Simulation summary

According to r2SCAN on HSE06 geometries, Be replacing Si in α-quartz silicon dioxide (P3₂21) (charge -1, spin 1/2, about C1 symmetry, nucleus: O with 1 Si at 1.62 Å and 1 Be at 1.64 Å, 2.27 Å from the atom with the most spin) has a quadrupole coupling eQVzz/h of ¹⁷O of -6.95 MHz and a net spin on the atom (in its Voronoi cell) of 0.456 electrons.